* orthorhombic Ti7Rh (No. 71), (100) slab, t_film = 7.7 Å: DFT (PBEsol) average DOS within approximately ±0.2 eV of the Fermi level 1.527 states/eV per atom
* tetragonal La5InSe4 (No. 87): BEEF-vdW average DOS within approximately ±0.2 eV of the Fermi level 0.553 states/eV per atom
* tetragonal V2Pd3 (No. 139): hybrid DFT (HSE06) average DOS within approximately ±0.2 eV of the Fermi level 0.659 states/eV per atom
* orthorhombic PdPt3Ge2 (No. 26), (010) slab, t_film = 15.2 Å: r2SCAN+SOC average DOS within approximately ±0.2 eV of the Fermi level 0.284 states/eV per atom
* Ti5In4, (110) film, about 7 Å thick, with Sn for the outermost In: DFT (r2SCAN) average DOS within approximately ±0.2 eV of the Fermi level 0.994 states/eV per atom
* Ta2AlC MAX phase, (11-20) slab, t_film = 4.6 Å: DFT (r2SCAN) (remark: doubtful) average DOS within approximately ±0.2 eV of the Fermi level 0.384 states/eV per atom
* monoclinic Sn3GeSi2 (No. 8): rMS-RPBEl average DOS within approximately ±0.2 eV of the Fermi level 0.034 states/eV per atom
* tetragonal MoFe4 (No. 87), (110) slab, t_film = 18.0 Å: DFT (PBEsol) average DOS within approximately ±0.2 eV of the Fermi level 0.815 states/eV per atom, spin polarization near EF -3.76 %, max. atomic spin moment ms 2.559 μ_B
* monoclinic Zr5Ni2 (No. 15), (001) slab, t_film = 9.3 Å: DFT (r2SCAN) average DOS within approximately ±0.2 eV of the Fermi level 1.078 states/eV per atom
* tetragonal VMo4Si3 (No. 140), (101) slab, t_film = 8.6 Å: DFT (r2SCAN) average DOS within approximately ±0.2 eV of the Fermi level 0.755 states/eV per atom
* trigonal LaScNi2Ga2 (No. 164), (10-10) slab, t_film = 11.0 Å: DFT (PBEsol) average DOS within approximately ±0.2 eV of the Fermi level 0.849 states/eV per atom
* Ba2In6Sn (P-3m1), (11-20) surface, 13.5 Å film: DFT (r2SCAN) average DOS within approximately ±0.2 eV of the Fermi level 0.405 states/eV per atom
* tetragonal Ni3In (No. 139), (100) slab, t_film = 5.7 Å: vdW-DF-C09 (remark: doubtful: the average over energy may be far from the value at the Fermi level itself, and can even change the other way) average DOS within approximately ±0.2 eV of the Fermi level 1.557 states/eV per atom
* tetragonal BaAg4Zn4 (No. 87): hybrid DFT (HSE06) average DOS within approximately ±0.2 eV of the Fermi level 0.320 states/eV per atom
* tetragonal Zr6C2N (No. 136), (001) slab, t_film = 10.0 Å: DFT (r2SCAN) average DOS within approximately ±0.2 eV of the Fermi level 0.739 states/eV per atom
* Sr2ScZrO6 (P21/c), (010) surface, 8.7 Å film: DFT (r2SCAN) average DOS within approximately ±0.2 eV of the Fermi level 1.000 states/eV per atom
* tetragonal Ba4Mg3 (No. 139), (101) slab, t_film = 4.2 Å: DFT-LDA average DOS within approximately ±0.2 eV of the Fermi level 1.132 states/eV per atom
* ZrTiCu, (110) film, about 9 Å thick, with Au for the outermost Cu: DFT (PBEsol) average DOS within approximately ±0.2 eV of the Fermi level 1.065 states/eV per atom, spin polarization near EF 2.10 %, max. atomic spin moment ms 0.665 μ_B
* lanthanum monosilicide (LaSi), (001) film, around 12 angstroms thick, outermost lanthanum swapped out for zirconium: DFT (PBEsol) average DOS within approximately ±0.2 eV of the Fermi level 1.017 states/eV per atom
* tetragonal Mg4AgGa5 (No. 123), (110) slab, t_film = 8.4 Å: DFT (r2SCAN) average DOS within approximately ±0.2 eV of the Fermi level 0.367 states/eV per atom
* orthorhombic RuPd5GeSi2 (No. 38): r2SCAN-L average DOS within approximately ±0.2 eV of the Fermi level 0.459 states/eV per atom
* tetragonal AuAg2Sn (No. 119), (100) slab, t_film = 6.5 Å: hybrid DFT (HSE06) average DOS within approximately ±0.2 eV of the Fermi level 0.264 states/eV per atom
* ZrPdSb (Pnma), (001) surface, 11.9 Å film: DFT (r2SCAN) average DOS within approximately ±0.2 eV of the Fermi level 0.599 states/eV per atom
* B19 TiAu martensite, (100) slab, t_film = 9.2 Å: DFT (r2SCAN) average DOS within approximately ±0.2 eV of the Fermi level 0.818 states/eV per atom, spin polarization near EF 23.55 %, max. atomic spin moment ms 1.222 μ_B
* BaGa3Al, (100) film, about 11 Å thick, with Mg for the outermost Al: DFT (PBEsol) (remark: doubtful) average DOS within approximately ±0.2 eV of the Fermi level 0.466 states/eV per atom
* tetragonal Ir2Zn2B (No. 127), (100) slab, t_film = 11.3 Å: DFT (r2SCAN) (remark: doubtful) average DOS within approximately ±0.2 eV of the Fermi level 0.341 states/eV per atom
* hcp elemental tin (No. 194), (11-20) slab, t_film = 8.4 Å: DFT (r2SCAN) (remark: doubtful) average DOS within approximately ±0.2 eV of the Fermi level 0.456 states/eV per atom
* tetragonal MoIr2Al (No. 123), (110) slab, t_film = 4.0 Å: DFT (r2SCAN) average DOS within approximately ±0.2 eV of the Fermi level 0.881 states/eV per atom
* TaGeSb, (100) film, thickness ≈ 7 Å, indices referred to the ordered cell, V substituted for the outermost Ta: hybrid DFT (HSE06) average DOS within approximately ±0.2 eV of the Fermi level 0.235 states/eV per atom, spin polarization near EF -76.57 %, max. atomic spin moment ms 2.102 μ_B
* tetragonal SrAu2ZnGa (No. 119), (100) slab, t_film = 6.4 Å: hybrid DFT (HSE06) (remark: doubtful) average DOS within approximately ±0.2 eV of the Fermi level 0.376 states/eV per atom
* MgSnP, (100) film, about 9 Å thick (on the ordered crystal's own axes): rVV10 (remark: doubtful) average DOS within approximately ±0.2 eV of the Fermi level 0.310 states/eV per atom
* orthorhombic Hf3TaNi2 (No. 42), (110) slab, t_film = 4.4 Å: BEEF-vdW average DOS within approximately ±0.2 eV of the Fermi level 1.351 states/eV per atom